formula & case & theory & remark & transition level above valence band of amorphous Al2O3 (+2/+1) [eV] \\
\hline
O vacancy whose neighbors include 2 N in place of 2 O, near the interface of a-Al2O3 on a-SiO2 & 0.6 angstroms inside the Al2O3 (amorphous) from interface 1 & TASK & one site in one model; a metastable level in HSE06; a nearby site is lower; a lower state of another sort isn't counted; includes a wider rearrangement of the stack; the same calculation in HSE06 missed its lab check & 1.89 \\